Li5Fe2O8 in P2; r2SCAN+U; enthalpy of formation -1.59 eV/atom
alpha-ZrNBr; r2SCAN; enthalpy of formation -1.89 eV/atom
NbMnAl in P-62m; r2SCAN; enthalpy of formation -0.22 eV/atom
EuYbBe2Si2 in P-3m1; r2SCAN; enthalpy of formation -0.49 eV/atom
orthorhombic GdCo2IrB2 in Cmmm; r2SCAN; enthalpy of formation -0.52 eV/atom
monoclinic Sr(BF4)F in P21; r2SCAN; enthalpy of formation -3.61 eV/atom
rhombohedral YbOCl in R-3m; r2SCAN+rVV10; enthalpy of formation -3.15 eV/atom; vs measured: formation enthalpy = -229.9 kcal/mol (298.15 K)
orthorhombic BiHgO2I in Pnma; r2SCAN+rVV10; enthalpy of formation -0.81 eV/atom
monoclinic Tl3Cu3Nb2S8 in C2; r2SCAN+rVV10; enthalpy of formation -0.75 eV/atom
orthorhombic TlI; PBE; enthalpy of formation -0.66 eV/atom; vs measured: formation enthalpy = -29.7 kcal/mol (298 K)
HfGaAl in Imma; r2SCAN; enthalpy of formation -0.49 eV/atom
hexagonal LiBC in P63/mmc; HSE06; enthalpy of formation -0.41 eV/atom
orthorhombic ZnSiAsP in I212121; r2SCANh; enthalpy of formation -0.35 eV/atom
YNiB4 in Cmmm; r2SCAN; enthalpy of formation -0.57 eV/atom
tetragonal CsLaOs2O7 in P4/mmm; r2SCAN; enthalpy of formation -1.84 eV/atom
tetragonal CaBe2N2 in I4/mcm; HSE06; enthalpy of formation -1.15 eV/atom